formula  case  method  Q_Bader of In (ground state) [e]  In Bader charge (core-hole state, incl. hole charge) [e]
InP(110) (clean surface)  surface In atom (bonded to 3 P, and to N of the adsorbate; 0.3 Å below the adsorbate-free surface's top heavy atom) beside intact adsorbed SiMe2(NMe2)2, coverage 0.68 per nm²  r2SCAN on r2SCAN+rVV10 geometries  1.00  1.16